{"compound": "tetragonal FePt5", "space_group": "P4/mmm", "system": "(101) face, slab thickness = 8.0 Å", "method": "r2SCAN", "work function [eV]": 5.27}
{"compound": "SrNi4P2", "system": "(001) film, about 9 Å thick (on the ordered crystal's own axes), with Zr for the outermost Sr", "method": "r2SCAN", "work function [eV]": 4.52}
{"compound": "tetragonal HfPtNiZn", "space_group": "I-4m2", "system": "(100) face, slab thickness = 9.9 Å", "method": "HSEsol", "work function [eV]": 4.38}
{"compound": "tetragonal TaNb2Mo5", "space_group": "I4/mmm", "system": "(100) face, slab thickness = 6.7 Å", "method": "r2SCAN", "work function [eV]": 4.66}
{"compound": "FeCoSb4", "space_group": "P2/m", "system": "(110) surface, 5.6 Å film", "method": "PBEsol", "work function [eV]": 4.24}
{"compound": "orthorhombic TiRh2", "space_group": "Cmmm", "system": "(100) face, slab thickness = 7.6 Å", "method": "HSE06", "work function [eV]": 4.44}
{"compound": "trigonal Rh2Pt", "space_group": "P-3m1", "system": "(0001) face, slab thickness = 19.9 Å", "method": "HSE06", "work function [eV]": 5.09}
{"compound": "VPd5", "space_group": "Cmmm", "system": "(010) surface, 11.4 Å film", "method": "HISS", "work function [eV]": 4.90}